compound; space group; case; lab value; method; result
cubic MnF2; Fd-3m; -; "MnF2 (P42/mnm): cohesive energy 294 kcal/mol, or 4.25 eV per atom (total bonding energy per mole of formula units); MnF2 (rutile, P42/mnm): density 3.97 g/cm³ (X-ray density from lattice constants, X-ray diffraction)"; r2SCAN; "ρ_calc 1.62 g cm⁻³; energy relative to the most stable decomposition products 221 meV per atom; crystal binding energy relative to isolated atoms 4.33 eV per atom"
monoclinic BaB6O10; P2_1; -; -; r2SCAN; "ρ_calc 4.19 g cm⁻³; energy relative to the most stable decomposition products 21 meV per atom; crystal binding energy relative to isolated atoms 6.69 eV per atom"
monoclinic YFe2O4; P2/c; -; -; r2SCAN; "ρ_calc 4.83 g cm⁻³; energy relative to the most stable decomposition products 149 meV per atom; crystal binding energy relative to isolated atoms 5.82 eV per atom"
trigonal Rb2Bi2TiS6; P-31m; -; -; r²SCAN+rVV10; "ρ_calc 4.55 g cm⁻³; crystal binding energy relative to isolated atoms 3.80 eV per atom"
tetragonal Ag5Sn2Cl9; I4/mmm; -; -; r2SCAN; "ρ_calc 4.44 g cm⁻³; energy relative to the most stable decomposition products 86 meV per atom; crystal binding energy relative to isolated atoms 2.76 eV per atom"
TlVF6; R-3m; -; -; r2SCAN; "ρ_calc 4.98 g cm⁻³; energy relative to the most stable decomposition products -45 meV per atom; crystal binding energy relative to isolated atoms 4.29 eV per atom"
orthorhombic ThIn; Pbcm; -; -; r2SCAN; "ρ_calc 9.76 g cm⁻³; energy relative to the most stable decomposition products -17 meV per atom; crystal binding energy relative to isolated atoms 4.59 eV per atom; total DOS at the Fermi energy 0.82 per eV per atom"
cubic PaPtTl; F-43m; -; -; PBEsol; "ρ_calc 14.39 g cm⁻³; total DOS at the Fermi energy 0.57 per eV per atom"
orthorhombic BaP2; C222_1; -; -; r²SCAN+rVV10; "ρ_calc 3.73 g cm⁻³; energy relative to the most stable decomposition products 59 meV per atom; crystal binding energy relative to isolated atoms 4.06 eV per atom"
cubic Si3C5; P-43m; -; -; r2SCAN; "ρ_calc 3.27 g cm⁻³; energy relative to the most stable decomposition products 405 meV per atom; crystal binding energy relative to isolated atoms 6.33 eV per atom"
Mg2VO3; Imm2; -; -; r2SCAN; "ρ_calc 4.29 g cm⁻³; energy relative to the most stable decomposition products 24 meV per atom; crystal binding energy relative to isolated atoms 5.48 eV per atom"
orthorhombic KBi2OF5; Cccm; -; -; PBE; "ρ_calc 6.29 g cm⁻³; energy relative to the most stable decomposition products 28 meV per atom; crystal binding energy relative to isolated atoms 3.95 eV per atom"
orthorhombic Cs2Tl3I7; Amm2; -; -; r²SCAN+rVV10; "ρ_calc 5.36 g cm⁻³; energy relative to the most stable decomposition products 39 meV per atom; crystal binding energy relative to isolated atoms 2.51 eV per atom"
monoclinic Pb2FeSbO6; C2; -; -; r2SCAN; "ρ_calc 8.15 g cm⁻³; crystal binding energy relative to isolated atoms 4.36 eV per atom; total DOS at the Fermi energy 0.11 per eV per atom"
Cs6Fe4O7Te2; P-3m1; -; -; r²SCAN+rVV10; "ρ_calc 5.09 g cm⁻³; crystal binding energy relative to isolated atoms 4.18 eV per atom"
monoclinic Y3Si2O6Cl5; C2/m; -; -; r2SCAN; "ρ_calc 3.19 g cm⁻³; energy relative to the most stable decomposition products 2 meV per atom; crystal binding energy relative to isolated atoms 5.91 eV per atom"
monoclinic Tb2Ir2CuZn; C2/m; -; -; r2SCAN; "ρ_calc 13.25 g cm⁻³; total DOS at the Fermi energy 0.506 per eV per atom"
rhombohedral ordered Mg0.4Cd0.6Te; R3m; -; -; r2SCAN; "ρ_calc 4.90 g cm⁻³; energy relative to the most stable decomposition products 0 meV per atom; crystal binding energy relative to isolated atoms 2.56 eV per atom"
tetragonal YOBr; P4/nmm; -; -; r²SCAN+rVV10; "ρ_calc 5.08 g cm⁻³; energy relative to the most stable decomposition products -109 meV per atom; crystal binding energy relative to isolated atoms 6.16 eV per atom"
hexagonal MoCrC2; P-6m2; -; -; PBE; "ρ_calc 7.59 g cm⁻³; energy relative to the most stable decomposition products 92 meV per atom; crystal binding energy relative to isolated atoms 6.56 eV per atom; total DOS at the Fermi energy 0.27 per eV per atom"
trigonal Ti3TaP4; P3m1; -; -; r2SCAN; "ρ_calc 5.97 g cm⁻³; crystal binding energy relative to isolated atoms 5.63 eV per atom; total DOS at the Fermi energy 0.348 per eV per atom"
monoclinic Tl2PdI4Cl2; Pc; -; -; r²SCAN+rVV10; "ρ_calc 6.19 g cm⁻³; energy relative to the most stable decomposition products 31 meV per atom; crystal binding energy relative to isolated atoms 2.56 eV per atom"
tetragonal Mg2Ti2NbN5; I4_1/a; no spin; -; r2SCAN; "ρ_calc 5.15 g cm⁻³; total DOS at the Fermi energy 0.275 per eV per atom"
monoclinic Au3RhCl6; C2/m; -; -; r²SCAN+rVV10; "ρ_calc 6.88 g cm⁻³; energy relative to the most stable decomposition products 11 meV per atom; crystal binding energy relative to isolated atoms 3.07 eV per atom"
tetragonal NaMn2CoPH5; I4mm; -; -; r²SCAN+rVV10; "ρ_calc 3.93 g cm⁻³; energy relative to the most stable decomposition products 55 meV per atom; crystal binding energy relative to isolated atoms 3.08 eV per atom"
orthorhombic EuPtAl; Pnma; -; -; r2SCAN; "ρ_calc 9.91 g cm⁻³; energy relative to the most stable decomposition products -11 meV per atom; crystal binding energy relative to isolated atoms 4.84 eV per atom; total DOS at the Fermi energy 0.91 per eV per atom"
SrRh2; Fd-3m; -; density 8.605 g/cm³ (Cu2Mg type (C15)); r2SCAN; "ρ_calc 8.56 g cm⁻³; crystal binding energy relative to isolated atoms 4.50 eV per atom; total DOS at the Fermi energy 0.78 per eV per atom"
thiogallate-type CdAl2Se4; -; -; density 4.54 g/cm³ (tetragonal, chalcopyrite type, calculated from X-ray cell); r²SCAN+rVV10; "ρ_calc 4.48 g cm⁻³; energy relative to the most stable decomposition products -23 meV per atom; crystal binding energy relative to isolated atoms 3.76 eV per atom"
orthorhombic Cu2GeSe3; -; -; density 5.57 g/cm³; r²SCAN+rVV10; "ρ_calc 5.68 g cm⁻³; crystal binding energy relative to isolated atoms 3.69 eV per atom; total DOS at the Fermi energy 0.114 per eV per atom"
Li7Sn2; Cmmm; -; density 2.96 g/cm³ (orthorhombic, from lattice constants); PBE; "ρ_calc 2.97 g cm⁻³; energy relative to the most stable decomposition products 5 meV per atom; crystal binding energy relative to isolated atoms 2.33 eV per atom; total DOS at the Fermi energy 0.18 per eV per atom"
orthorhombic Ba2Mn2O5; Pbam; -; -; r²SCAN+U+rVV10; ρ_calc 6.15 g cm⁻³
orthorhombic W2Co3Si; Cmcm; -; -; r2SCAN; "ρ_calc 13.33 g cm⁻³; energy relative to the most stable decomposition products -6 meV per atom; crystal binding energy relative to isolated atoms 5.98 eV per atom; total DOS at the Fermi energy 0.74 per eV per atom"